Calculated properties

| formula | system | theory | remark | quadrupole coupling C_Q of ¹⁷O [MHz] |
|---|---|---|---|---|
| non-crystalline InGaZnO₄ formed by cooling at 270 kelvin per picosecond | O atom (bonded to 2 Ga and 1 Zn; 3.30 Å from the defect) at an O vacancy (charge +2; the missing O was bonded to 1 Ga and 2 Zn; nearest metals Ga at 2.0 Å, Ga at 3.0 Å, Zn at 3.0 Å, Zn at 3.0 Å and Ga at 3.1 Å) | HSE06 on r2SCAN geometries | such values missed their lab check; a learned potential made the glass; includes a lasting rearrangement of the glass | 4.15 |